Simulation summary

KAuBr3 (space group C2/m), (100) surface, 5.4 Å film | r2SCAN+SOC (remark: doubtful: it includes the strain energy of another functional's geometry) | specific surface energy 0.16 J/m^2
tetragonal MgZr₂As₂ (space group P4/mbm, No. 127) | r2SCAN meta-GGA | E_form -0.97 eV/atom